Simulation summary

Mo3TcO12 (P1) was studied in r2SCAN+U, where its crystallographic density D_x equals 4.48 g/cm³, its energy above the lowest-energy combination of other phases equals 22 meV atom⁻¹ and its electronic DOS g(E_F) equals 0.11 per eV per atom. Within PBEsol+DMFT at 600 K with J = 0.44 eV, CoSrN (P4₂/mmc, no. 131) (j: 0.44, double counting: following, bands: pbesol, kelvin: 600) is found to have a spectral weight on magnetic ions normalised to the total at the poorer edge of the DMFT energy gap, assigned 0 if there is no gap or a broad band sets it of 0.00 %. Within DFT (r2SCAN), AuLa₂Ge₂ (I4₁/amd, no. 141) is found to have a calculated energy band gap of 0.0 eV. AlMnLaO₄ (P3, no. 143) was studied in r2SCAN+U, where its crystallographic density D_x equals 6.12 g/cm³ and its energy above the lowest-energy combination of other phases equals 44 meV atom⁻¹. BeRbSb (P6₃/mmc, no. 194) was studied in DFT (r2SCAN), where its total magnetic moment per atom equals 0.0 μ_B/atom. Ni2AlZr2N5 (P3m1) was studied in DFT (r2SCAN) (remark: the magnetic order is undecided), where its total magnetic moment per atom equals 0.0 μ_B/atom. Within r2SCAN+U, V₂GaO₅ (P1̄, no. 2) is found to have a compression modulus of 210 GPa. Within a learned potential, on a structure that the potential relaxed and DFT didn't, Hf6MnCo9Si2 (P-3m1) is found to have a mean atomic volume of the structure optimised with a machine-learned potential and not with DFT of 13.66 Å³/atom, an E_f (MLIP energy and geometry, not DFT-relaxed) of -0.521 eV/atom and a MLP-predicted formation energy with respect to competing phases for a structure relaxed by the MLP only, without DFT of 6 meV atom⁻¹.